Simulation summary

Formula; Symmetry; System; Method; Phonon frequency at which cumulative κ_lat reaches 50% of the total [cm⁻¹]; Phonon frequency at which cumulative κ_lat reaches 90% of the total [cm⁻¹]
Nb2Co2GaBi; I-42d; at 300 kelvin; DFT (r2SCAN); 69; 164
Ca3BCNCl2; Pnma; at 600 kelvin; DFT (r2SCAN); 78; 232
CuNiF4; P21/c; at 300 K; r2SCAN+U; 77; 196
NaHoS2; R-3m; at 300 kelvin; DFT (r2SCAN); 68; 133
TiBr2; P-3m1; at 300 K; r2SCAN+U+rVV10; 55; 92
ordered HgGeAs0.5P1.5; C2; at 600 kelvin; DFT (r2SCAN); 26; 122
Ca2ZnAsN; P21/m; at 600 kelvin; DFT (r2SCAN); 50; 159
chalcopyrite zinc tin diarsenide; -; at 300 kelvin; r2SCAN+rVV10; 40; 98
ordered Ga0.25Al0.75Sb; P-43m; at 300 kelvin; r2SCAN+rVV10; 39; 87
Ba4Ir3TaO12; R-3m; at 600 kelvin; DFT (r2SCAN); 59; 266
chalcopyrite BeSnP2; -; at 600 kelvin; DFT (r2SCAN); 62; 107
Ca3Al3N5; P-1; at 300 kelvin; DFT (r2SCAN); 73; 321